Calculated properties

optB86b-vdW run on ZrSSe(S-Zr-Se)/SnS2 on sliding AbC AbC → AbC BcA, ZrSSe on top and its atoms listed from the bottom, stacking sequence read from the bottom up, capital letters denote anions, lattice-matched by strain (remark: not checked against measurements; sensitive to the choice of valence shells) finished: E_b (AbC AbC) = 21.13 meV/Å^2, sliding barrier out of AbC AbC stacking = 25.93 meV per unit cell, area-normalized sliding barrier from AbC AbC stacking = 2.201 meV/Å^2, energy barrier for sliding out of AbC BcA stacking = 6.18 meV per unit cell, peak interlayer shear stress out of AbC AbC stacking = 433 MPa
DFT-LDA run on antiparallel bilayer of H-WTe2 sliding from AbA BaB to AbA CbC stacking, stacking listed bottom to top, anions in uppercase (remark: not checked against measurements; the LDA lacks long-range dispersion) finished: interlayer E_bind for AbA BaB stacking = 15.70 meV/Å^2
r²SCAN+rVV10 run on AbA/BcB/CaC/AbA/BcB/AbA-stacked 6-layer MoS2, stacking listed bottom to top, anions in uppercase (remark: not checked against measurements) finished: interlayer binding energy per unit area per interface = 22.18 meV/Å^2
optB86b-vdW run on 3-layer stack of MoSi2N4 in AbBcBbA BcCaCcB CbBaBbC stacking, stacking listed bottom to top, anions in uppercase (remark: not checked against measurements; this method probably binds layers somewhat too strongly) finished: interlayer binding energy per unit area per interface = 28.12 meV/Å^2